vanadium disilicide [P6222, No. 180], 0.2 at.% V-rich | RPBE + dilute-defect thermodynamics (remark: the same calculation in r2SCAN missed its lab check on diffusion in compounds; a lower path may exist) | effective diffusion activation energy, V vacancy mechanism, c direction, 300 °C, including vacancy formation and migration 7.70 eV | Arrhenius activation energy of D_c for the Si antisite-vacancy pair at 300 °C, including defect formation and migration 12.18 eV
reaction Ru(C6H6)(tmm)* → Ru(cyclo[CCHCHCHCHCH])(tmm)* + H* on Ru(0001), tmm: trimethylenemethane | harmonic transition-state theory on RPBE//rev-vdW-DF2 | 300 °C reverse rate constant per site at unit coverages, log10(k/s⁻¹) -10.5 | common logarithm of the reaction probability per molecule striking the surface from the gas at 300 °C -11.1
Ta [Im-3m], (750) surface, unreconstructed, vicinal to (110) | LDA on rescaled PBEsol geometries (remark: not checked against measurements) | surface energy per unit area 2.79 J m-2 [experiment: Ta (Im-3m): mean surface energy 2.5 J/m² (at the melting point)]
gaseous MoCl(NH2), name: amidochloromolybdenum | ωB97X-D3(BJ) | interatomic distance d(Mo-Cl) 2.303 angstrom | interatomic distance d(Mo-N) 1.937 angstrom | angle Cl-Mo-N 139 deg
dissociation of MoOI* into MoO* and I* on Si-terminated hexagonal MoSi2(10-11) | harmonic transition-state theory on r²SCAN+rVV10//rev-vdW-DF2 (remark: the same calculation in rev-vdW-DF2 missed its lab check on barriers; the surface itself rearranges) | 300 °C reverse rate constant per site at unit coverages, log10(k/s⁻¹) 7.5
free-standing (110) slab of monoclinic (P21/c) ZrO2 with 8 cation layers, clean surface | r²SCAN+rVV10 (remark: not checked against measurements) | mean bond length of surface oxygen with 2 cation neighbours 1.99 angstrom | average Bader charge on surface O atoms bonded to 2 cations -1.25 e | mean bond length of surface oxygen with 3 cation neighbours 2.12 angstrom | average Bader charge on surface O atoms bonded to 3 cations -1.32 e
Ge(100)-(2×1), with one F on each dimer atom, etch step (*Ge)GeF3 + HF(g) → *GeH + GeF4(g) (HF breaking the last Ge-Ge back bond; once the site has reacted with 2 F2), 1.28 nm² cell | rev-vdW-DF2//r²SCAN+rVV10 (remark: r2SCAN+rVV10 missed its lab check on barriers; a higher saddle may lie on the way; may include the relief of strain in an etched pit; the by-product is still bonded) | backward barrier from the surface-bound products 1.05 eV
LaOs2Si2 [I4/mmm, No. 139], J ⟂ [100] within the (001) surface plane, single crystal, Fuchs-Sondheimer-type diffuse surfaces with p = 0 | r²SCAN + a Boltzmann size-effect model (remark: not checked against measurements; its bulk resistivity comes from a calculation that missed its lab check) | 295 K resistivity of a 5 nm-thick film 51.1 μΩ·cm | 295 K resistivity of a 10 nm-thick film 39.7 μΩ·cm | 295 K resistivity of a 20 nm-thick film 33.2 μΩ·cm
amorphous In-Ga-Zn-O (In:Ga:Zn = 10:1:1), In atom (neighbours O at 2.04, 2.07, 2.13 and 2.53 Å; H at 1.84 Å; nearest metal In at 3.22 Å; 1.84 Å from the defect) at an O vacancy holding one H (charge +1; as H on metal; the missing O was bonded to 3 In and 1 Zn; nearest metals In at 2.1 Å, In at 2.2 Å, Zn at 2.4 Å, In at 2.8 Å and In at 3.4 Å) | LAK on r²SCAN geometries (remark: such values missed their lab check, which had only other elements; a learned potential made the glass; the sign means little, as η is near 1) | QCC C_Q for In-115 179 MHz | asymmetry parameter η of the electric field gradient tensor 0.97
solution-phase reaction HF + Si(OH)(GeH3)3 → SiF(OH)(GeH3)2 + GeH4 (solvent: water), 1 M undissociated species in pure water, implicit solvent only | LC-ωPBE-D3(BJ)/SMD//B3LYP-D4 (remark: checked against only a few measurements; the continuum hydrates HF too weakly) | G(products) − G(reactants) at 25 °C -108.9 kJ/mol
the reaction CH3C(O)CHC(CH2)O* → CH3C(O)CHCCH2* + O* on Sc/Si-terminated ScSi(010) (axes c < a < b) | RPBE//rev-vdW-DF2 (remark: the program warned about an electronic state) | activation energy from the adsorbed reactant 1.56 eV
transition state of the gas-phase silylation Ni(acac)2 + Si2H6 → Ni(SiH3)(acac) + SiH3OC(CH3)(CHC(CH3)(O)), triplet path; acac: acetylacetonate | ωB97X-D3(BJ) | breaking nickel–oxygen bond distance 2.03 angstrom | MBO(Ni–O) for the breaking bond 0.64 | breaking Si-Si bond distance 2.74 angstrom | MBO(Si–Si) for the bond being broken 0.47 | Ni···Si separation in the nascent bond 2.44 angstrom | Mayer bond order of the forming Ni-Si bond 0.62
splitting of surface-bound PO into adsorbed oxygen and phosphorus atoms on Al-terminated Al3Ti(110) | r²SCAN+rVV10//rev-vdW-DF2 (remark: not checked against measurements) | reaction energy relative to isolated adsorbed species, without coadsorbate interactions -1.80 eV
clean 2×1-reconstructed Si(001) surface, band of the bend of SiH bonded to two Cl and Ge (the lower in wavenumber of 2 such; one mode per cell) at the reacting site after the step SiH2Cl2(g) → SiHCl2* + H* (at the two atoms of one dimer (bare Si and bare Ge)), simulation cell of 2.4 nm² | rev-vdW-DF2 (remark: the product may have lower forms) | harmonic normal-mode frequency 704 cm^-1
reaction 2 RuCp2(g) + 3 SiH4(g) → Ru2Si3(s) + 10 C2H2(g) + 6 H2(g) | ωB97M-V with measured sublimation enthalpies and rev-vdW-DF2's formation energy of the solid (remark: this method missed its lab check) | heat of reaction at 298 K (ΔH) 15.81 eV
unsupported (111) nanosheet comprising 5 cationic layers of orthorhombic Pca21-HfO2, polar c axis, -3% in-plane biaxial strain, 1 OH⁻ on the P+ face and 1 H⁺ on the P− face per 42 Å² | PBEsol on r²SCAN+rVV10 geometries (remark: not checked against measurements; sensitive to the arrangement of H) | vacuum-level shift on going from the negatively to the positively polarised face 0.05 eV
carbon-bridged OSG (SiCOH) with bridging CH2:O = 1:3 (model Si32C16O48H32), one CH4 molecule, bottleneck site of one cell, centred 1.65 Å from the nearest atom of the original gas-free glass, encircled by 10 Si, 3 C and 7 O ring atoms, nearest contact hydrogen to hydrogen at 1.86 Å | r²SCAN+rVV10 (remark: the glass is a bond-switching model) | length of the activated jump 6.3 angstrom | greatest start-to-end displacement of an atom of the glass matrix in the activated hop 0.7 angstrom | single-hop migration barrier from the shallower site (coarser settings) 0.83 eV | single-jump E_a from the more stable side (coarser settings) 1.68 eV
clean NiSi(010) surface (indexed in Pnma with b as the shortest axis), Cl atom (bonded to Si, and to Ni of the surface; one of 2 alike) of intact adsorbed SiHCl3, 0.89 nm⁻² coverage | r²SCAN+rVV10 (remark: the thin slab distorts; the surface is metastable, as it has a lower form; at best metastable, as a reacted form is lower) | Cl-Si bond distance 2.30 angstrom | Cl(adsorbate)-Ni(surface) bond distance 2.33 angstrom | perpendicular height above the outermost heavy atom of the adsorbate-free substrate 2.2 angstrom
Br atom elimination from SiHFBr2 upon gas-phase electron capture to leave the SiHFBr⁻ anion | ωB97M-V//ωB97X-D3(BJ) (remark: not checked against measurements) | thermochemical threshold at 0 K 1.74 eV
InGaZnO4 [P2/m], Li on Zn's site next to N on O's site, Ga and Zn ordered in rows, charge +3, C1 symmetry, local vibrational mode: the highest of 3 found about its light atoms | HSE06 at r²SCAN's lattice (remark: its lab check passed, but had no case like this; further local modes may be missing) | mode frequency (harmonic) 1211 cm^-1
the aqueous cleavage of the Si-H bond of SiH3-H by HF2⁻, 3 further explicit waters, etchant at 1 mol/L, associative path | DLPNO-CCSD(T)/CBS//B3LYP-D4 plus ωB97M-V/SMD solvation (remark: this method missed its lab check) | relative Gibbs energy of the pre-reactive complex (25 °C, separated reactants as zero) 25.9 kJ/mol | ΔG_TS1 vs. isolated reactants (Si–F bond making plus 2 H transfers, T = 25 °C) 76.8 kJ/mol | Gibbs free energy change for forming the intermediate adduct from the separated reactants at 25 °C 68.1 kJ/mol | G(TS2) − G(separated reactants) for the Si–H bond-breaking and H-transfer step at 25 °C 75.0 kJ/mol | Gibbs free energy of the product complex relative to the separated reactants at 25 °C -66.1 kJ/mol
tetragonal (P42/nmc) Hf0.5Zr0.5O2 with Y on 6.25% of the cation sites and compensating vacancies on 1.56% of the O sites, clamped to the polar phase's (001) plane at -1% biaxial strain, in its own lowest orientation, one quasi-random Hf15Zr15Y2O63 cell | r²SCAN+rVV10 | volume per cation 33.26 Å^3 | σ_∥ (mean in-plane stress, tensile positive) -2.3 GPa
bixbyite indium(III) oxide [Ia-3, No. 206], diffusion of interstitial calcium, path: the lowest for long-range travel, charge +2 | r2SCAN meta-GGA (remark: a rival form or path lies close; not checked against measurements) | migration energy E_m at ΔV/V_0 = -1.5% (hydrostatic) 1.508 eV | migration energy E_m at ΔV/V_0 = +1.5% (hydrostatic) 1.317 eV | activation energy for migration in the most favorable orientation, (001) biaxial strain of -2% 1.360 eV | activation energy for migration in the most favorable orientation, (001) biaxial strain of +2% 1.109 eV | minimum hopping barrier among orientations at ε = -1% under uniaxial stress σ ∥ [110] 1.359 eV | minimum hopping barrier among orientations at ε = +1% under uniaxial stress σ ∥ [110] 1.289 eV
Rh(Me-amd)(CO) adsorbed on Al/Rh-terminated RhAl(110), Me-amd: N,N'-dimethylacetamidinate | RPBE//rev-vdW-DF2 (remark: the same calculation in rev-vdW-DF2 missed its lab check) | formation energy referenced to solid Rh and gas-phase CH4, NH3, H2O and H2 6.92 eV